DFT results

Task: estimate the r2SCAN result for clinopyroxene-type lithium metavanadate.
Answer: average Bader volume of Li 3.3 Å^3, average Bader volume of V 7.4 Å^3 and average Bader volume of O 15.8 Å^3

Q: What does r2SCAN give for Y3Pt4Zn2 in C2/m?
A: The average Bader volume of Y is 14.8 Å^3, the average Bader volume of Pt is 26.4 Å^3 and the average Bader volume of Zn is 14.7 Å^3.

Task: estimate the r2SCAN result for Ba3Lu2TcO9 in P-3m1.
Answer: average Bader volume of Ba 22.8 Å^3, average Bader volume of Lu 11.3 Å^3, average Bader volume of Tc 8.9 Å^3 and average Bader volume of O 13.6 Å^3

Task: estimate the r²SCAN+rVV10 result for C3H4N4O in P21/c.
Answer: average Bader volume of C 6.3 Å^3, average Bader volume of H 3.2 Å^3, average Bader volume of O 16.7 Å^3 and average Bader volume of N 13.9 Å^3